compound; space group; case; method; result
Na2AgPO4(100) surface; #121; 9.6 Å thin film; r2SCAN meta-GGA; electron affinity χ 3.4 eV
ScRh4In3; #12; -; PBEsol+DMFT; "long-time d-shell moment in the paramagnet (maximum over sites) 0.072 Bohr magnetons; largest instantaneous d-shell magnetic moment 1.152 Bohr magnetons; quasiparticle mass renormalization 1.109"
GaSnBi; -; (110)-oriented film, thickness ~12 Å, Al replacing the outermost Ga atoms; DFT (PBEsol); E_vac − E_F 4.1 eV
Fe8Al; #139; neutral H interstitial, simulation box of 27 atoms; r2SCAN meta-GGA; maximum displacement of a host atom from its unrelaxed position 0.090 Å